DFT results

DFT-PBE run on MgCdZnTe3 (space group P3m1) finished: hole eff. mass (directional harmonic avg.) = 0.228 m0, Hill-averaged shear modulus GH = 14.89 GPa, polycrystalline Young's modulus (Hill) = 39.38 GPa, elastic stiffness coefficient c11 = 59.16 GPa, elastic stiffness coefficient c12 = 25.90 GPa
PW91 run on 2H-AlN, (10-10) in-plane biaxial strain of +1% finished: hole eff. mass (directional harmonic avg.) = 0.710 m0, E_strain = 2.454 meV per atom, mean in-plane normal stress in the tension-positive convention = 3.899 GPa
DFT-PBE run on ZrSiO4 (space group P2, #3) (remark: doubtful) finished: hole eff. mass (directional harmonic avg.) = 2.286 m0
DFT-PBE run on Li16Nb2N8O (space group R-3) finished: hole eff. mass (directional harmonic avg.) = 2.931 m0
DFT (LDA) run on CSiO4 (space group F-43m) (remark: doubtful) finished: hole eff. mass (directional harmonic avg.) = 1.362 m0
DFT-PBE run on SnSiC2 (space group P3m1, #156), (0001) in-plane biaxial strain of -2.4% finished: hole eff. mass (directional harmonic avg.) = 0.480 m0, E_strain = 20.88 meV per atom, mean in-plane normal stress in the tension-positive convention = -10.44 GPa
r²SCAN+rVV10 run on anhydrite (CaSO4) (space group Cmcm), +1% biaxial strain in the (100) plane, other dimensions held (remark: doubtful) finished: hole eff. mass (directional harmonic avg.) = 3.572 m0
DFT-r2SCAN run on InAgZr2O6 (space group I-42m, #121), in the unit cell of InAgTi2O6 finished: hole eff. mass (directional harmonic avg.) = 2.284 m0